First-principles data

formula & space group & case & method & remark & result \\
\hline
Cs3ZnH5 & I4/mcm & interstitial Li & r²SCAN with HSE06 band edges & further charges may be stable & unpaired-spin count for q = +1 0.00; unpaired-spin count for q = 0 1 \\
topaz-type Al$_2$GeO$_4$F$_2$ & - & N$_{O}$, site 4c at 0.25 0.25 0.96 & r²SCAN with HSE06 band edges & further charges may be stable & zero-phonon line for hole capture in charge state -1 3.36 eV; relaxation energy E$_{rel}$ (hole capture, initial charge -1) 1.34 eV; mean phonon energy ħω for hole capture at q = -1 74 meV; lower limit on the Huang–Rhys factor for hole capture by a center of charge -1 18.2; ΔE$_b$ (classical, nonradiative hole capture, q = -1) 0.76 eV; emission peak energy for radiative hole capture in charge state -1 2.02 eV \\
gamma-Ge$_3$N$_4$ & - & S$_{N}$ & HSE06 & - & E(+/-) - E$_{VBM}$ 3.00 eV; E$_{CBM}$ - E(+/-) 0.44 eV \\
(101)-oriented orthorhombic Ca$_2$Ir$_2$In surface & Immm, no. 71 & In-terminated, with Ca beneath & r2SCAN & - & workfunction 3.75 eV \\